Simulation summary

| formula | symmetry | system | method | remark | result |
|---|---|---|---|---|---|
| Nb2S | P4/nmm | - | r2SCAN | - | crystal density 6.83 g/cm^3; formation energy with respect to competing phases 28 meV per atom; cohesive energy (E_coh) 6.04 eV atom⁻¹; density of states at the Fermi energy 0.70 per eV per atom |
| CdInAsS | R3m, rhombohedral | - | r2SCAN+rVV10 | - | κL along a at 300 K (BTE, r2SCAN) 12.71 W m⁻¹ K⁻¹; r2SCAN lattice thermal conductivity κL in the b direction at 300 K from the phonon Boltzmann equation 12.71 W m⁻¹ K⁻¹; c-axis phonon thermal conductivity κph at T = 300 K (Boltzmann transport equation, r²SCAN meta-GGA) 12.68 W m⁻¹ K⁻¹; thermal-conductivity-weighted median phonon mean free path at 300 K from r2SCAN BTE calculations 174.0 nm; r2SCAN-BTE orientationally averaged lattice thermal conductivity at 300 K in the isotopically pure limit 12.96 W m⁻¹ K⁻¹; 4-phonon to total scattering rate ratio for heat-carrying modes (phonon BTE, r2SCAN, 300 K) 30.0 % |
| La2Hg3 | I4/mmm | - | r2SCAN | - | shear elastic modulus 17 GPa; modulus of elasticity 46 GPa |
| RuB | P-6m2, hexagonal | - | r2SCAN | - | r2SCAN resistivity of a square wire of width 8 nm at 300 K, including any spin-orbit correction 11.1 uOhm cm; Drude relaxation time at 300 K (r2SCAN, with any spin-orbit correction) 20.8 fs; resistivity due to phonon scattering at 77 K, calculated with Ziman's formula 0.42 uOhm cm; ħω_p (r2SCAN, incl. any SOC correction) 5.98 eV; d ln ρe-ph/dT at T = 300 K (r2SCAN, SOC-corrected where applicable) 0.445 % per K; ratio of worst-direction to best-direction resistivity in r2SCAN, after any SOC correction 3.69 |
| Ta7Mo5(120) surface | Cmmm, orthorhombic | - | r2SCAN | - | surface energy γ 3.01 J m-2 |
| rocksalt NiO | - | - | r2SCAN+U | - | MFP above which phonons contribute half of κL at 300 K from the Boltzmann transport equation with r²SCAN+U 161.2 nm; r2SCAN+U BTE 4ph share of heat-carrying phonon scattering at T = 300 K 9.3 %; gain in phonon thermal conductivity at 300 K with a single isotope per element (r2SCAN with a Hubbard U) 4.0 % |
| Cu2InAlS4 | I-4, tetragonal | - | r2SCAN | - | crystal density 4.18 g/cm^3; formation energy with respect to competing phases 5 meV per atom; cohesive energy (E_coh) 3.99 eV atom⁻¹ |
| FeZn7 | Fm-3m, cubic | - | r2SCAN | - | mean atomic volume 13.6 Å3/atom |
| Fe5Ni7 | C2/m | - | r2SCAN | - | crystal density 8.60 g/cm^3; formation energy with respect to competing phases 46 meV per atom; cohesive energy (E_coh) 4.72 eV atom⁻¹; density of states at the Fermi energy 0.64 per eV per atom |
| TaRuSb(110) surface | F-43m, cubic | - | r2SCAN | - | surface energy γ 2.04 J m-2 |
| pyrite-type MgSe2 | - | - | AMSET without the carriers' screening of phonons (r2SCAN's bands fitted to HSE06's, with spin-orbit coupling) | - | μn at 600 K from AMSET 13 cm2/V·s; AMSET-calculated power factor (PF) at 600 K, maximised over electron concentration 17.3 μW/(cm K²); n-type Seebeck coefficient S (10¹⁹ cm⁻³, 600 K, AMSET) -487 μV/K; zT_max (n-type, 600 K, assumed κ_lat) 0.78; AMSET electron mobility along the second-best axis at 600 K 13 cm2/V·s; electron POP scattering rate at 600 K (undoped crystal) 164.2 per ps |
| SrSi6N8 | Imm2, orthorhombic | - | HSE06 | - | calculated minimum direct energy gap 4.86 eV |
| Ba4Zr3O10 | I4/mmm, tetragonal | - | an optimally tuned hybrid with spin-orbit coupling | - | calculated band gap 5.31 eV |
| Ce3Os | Pnma, orthorhombic | - | r2SCAN | - | magnetic moment 0.88 μB per atom |
| Cu2CdIn2Se5 | Cm | - | HSE06 | - | calculated minimum direct energy gap 0.61 eV; calculated band gap with SOC 0.58 eV; crystal density 5.59 g/cm^3; formation energy with respect to competing phases 12 meV per atom |
| PbO2 | Pnma, orthorhombic | - | r2SCAN+rVV10 | - | shear elastic modulus 44 GPa; modulus of elasticity 118 GPa |
| Co3Al2Si | P-3m1, trigonal | - | r2SCAN | - | average vacancy-set energy 1.08 eV |
| HgCrTeO6 | P312, trigonal | - | r2SCAN | - | largest local moment 1.66 Bohr magnetons; net magnetization 0.21 T; energy of the lowest non-ferromagnetic order relative to the ferromagnetic state 3 meV per magnetic atom |
| Sb4As3S | Pm, monoclinic | - | r2SCAN+rVV10 | - | magnetic moment 0.00 μB per atom |
| AgGaSeS | Cc, monoclinic | - | strained cells' levels (r2SCAN, without spin-orbit coupling) | - | electron DP constant 5.6 eV |
| HfTiGe4 | Amm2 | - | r2SCAN | - | mean atomic volume 17.0 Å3/atom |
| Ti3PtC | Cmcm, orthorhombic | - | r2SCAN, intrinsic part, bands filled at 300 K | - | spin Hall conductivity (r2SCAN) -10 ħ/e S/cm; r2SCAN spin Hall conductivity with spin polarization parallel to the spin current 188 ħ/e S/cm |
| rhombohedral BiFeO3 | R3c, rhombohedral | - | Meep, on r2SCAN+U with the gap of HSE06 | - | ER of the wire-grid polarizer (WGP) at 365 nm 2.1 dB; wire-grid polarizer transmittance at 365 nm 94 % |
| half-Heusler ThNiSn | - | - | AMSET without the carriers' screening of phonons (r2SCAN's bands fitted to HSE06's, with spin-orbit coupling) | - | μh (AMSET, 600 K) 366 cm2/V·s; maximum p-type power factor at 600 K from AMSET 95.2 μW/(cm K²); AMSET thermopower at 600 K for 10¹⁹ cm⁻³ hole doping 170 μV/K; p-type zT_max at 600 K for an assumed κ_lat 1.00; AMSET-calculated p-type mobility at 600 K along the axis with the second-highest mobility 366 cm2/V·s; polar optical phonon scattering rate of holes in the pure crystal at 600 K 14.7 per ps |
| V3Fe | Pm-3n, cubic | - | r2SCAN | - | spectral bandwidth of optical hyperbolicity 0.00 eV; C* 4; CIE L* 85; a* value 0.00; CIE 1976 colour parameter b* 4; smallest principal plasma frequency ħω_p 2.62 eV |
| SrY2S4 | Pnma | temperature: 300 | Boltzmann equation in the hybrid HSE06 | - | HSE06-BTE ⟨κl⟩ at 300 K 2.26 W m⁻¹ K⁻¹; smallest principal value of the HSE06 BTE lattice thermal conductivity tensor at 300 K 1.34 W m⁻¹ K⁻¹; ratio of κL along the most conductive direction to that along the least conductive at 300 K (Boltzmann transport, HSE06) 2.66; HSE06 mean relative line width of the phonon modes at 300 K from the Peierls-Boltzmann equation 2.07 %; off-diagonal fraction κOD/κL at 300 K from phonon Boltzmann transport at the HSE06 level 11.38 % |
| wolframite InTaO4 | P2/c | - | r2SCAN | - | Debye average elastic wave velocity (vm) 3.39 km/s; maximum sound velocity over all directions 6.56 km/s; slowest speed of sound in any crystal direction 2.59 km/s; characteristic acoustic impedance of the polycrystalline material 49.0 MRayl; minimum lattice thermal conductivity at 300 K (Cahill model) 1.09 W m⁻¹ K⁻¹ |
| CoTe | P6_3/mmc, hexagonal | - | r2SCAN | - | maximum phonon frequency ω_max at the Gamma point (no NAC) 189 cm-1; minimum optical vibrational frequency 124 cm-1; rms vibrational wavenumber 131.9 cm-1 |
| Ga2Se5 | C2/m, monoclinic | - | HSE06 | - | calculated minimum direct energy gap 2.13 eV |
| DyNi2In | Pmma, orthorhombic | - | r2SCAN+rVV10 | 4f moments left out | magnetic moment 0.00 μB per atom |
| In2Te5 | C2/m, monoclinic | - | HSE06, on the structure from r2SCAN+rVV10 | - | optical dielectric constant ε∞ calculated with HSE06 11.75 |
| PmAg3Te3 | R-3, rhombohedral | - | HSE06 | 4f moments left out | magnetic moment 0.00 μB per atom |